Calculated properties

CaAu2Bi2 [P21/m]
functional: r2SCAN+rVV10
ω<sub>p</sub>: 2.90 eV
Fermi velocity v<sub>F</sub> (rms): 6.61 ×10⁵ m/s
product of electrical resistivity ρ and carrier mean free path λ: 41.5 ×10⁻¹⁶ Ω m²
ħω_p,min: 1.73 eV
maximum plasma energy ħω_p: 3.62 eV
ρ<sub>0λ</sub> along the best axis: 27.5 ×10⁻¹⁶ Ω m²

orthorhombic In<sub>6</sub>Ir<sub>5</sub> [Immm, #71]
functional: DFT (r2SCAN)
ω<sub>p</sub>: 4.11 eV
Fermi velocity v<sub>F</sub> (rms): 5.89 ×10⁵ m/s
product of electrical resistivity ρ and carrier mean free path λ: 19.6 ×10⁻¹⁶ Ω m²
ħω_p,min: 3.05 eV
maximum plasma energy ħω_p: 5.26 eV
ρ<sub>0λ</sub> along the best axis: 11.5 ×10⁻¹⁶ Ω m²

G-phase Ni<sub>16</sub>Mg<sub>6</sub>Si<sub>7</sub>
functional: DFT (r2SCAN)
ω<sub>p</sub>: 2.37 eV
Fermi velocity v<sub>F</sub> (rms): 2.06 ×10⁵ m/s
product of electrical resistivity ρ and carrier mean free path λ: 20.9 ×10⁻¹⁶ Ω m²

trigonal Zr<sub>2</sub>HfN<sub>3</sub> [P-3m1, #164]
functional: DFT (r2SCAN)
ω<sub>p</sub>: 7.94 eV
Fermi velocity v<sub>F</sub> (rms): 9.52 ×10⁵ m/s
product of electrical resistivity ρ and carrier mean free path λ: 7.80 ×10⁻¹⁶ Ω m²
ħω_p,min: 7.78 eV
maximum plasma energy ħω_p: 8.02 eV
ρ<sub>0λ</sub> along the best axis: 7.57 ×10⁻¹⁶ Ω m²